Q: What does r2SCAN give for Heusler MnCo₂Si [Fm-3m, cubic] (remark: without LO-TO splitting)?
A: The highest optical phonon frequency at Γ is 327 cm^-1.

Q: What does r²SCAN+SOC give for tetragonal Ga2 N1 P1 [P4/mmm, tetragonal]?
A: The volume is 13.3 Å³/atom.